DFT results

We ran r2SCAN meta-GGA on KSCN (space group Cm, No. 8) and found that its theoretical density is 1.63 g/cm³, its decomposition energy (negative if stable) is 66 meV/atom and its cohesive energy (E_coh) is 4.55 eV/atom. As measured, KSCN (phase not stated) has a density of 1.886 g/cm³ (287 K, orthorhombic). We ran DFT (PBE) on BaAu2 (space group Pnma, No. 62) and found that its theoretical density is 9.31 g/cm³, its decomposition energy (negative if stable) is 147 meV/atom, its cohesive energy (E_coh) is 3.27 eV/atom and its electronic density of states at the Fermi level N(E_F) is 0.11 per eV per atom.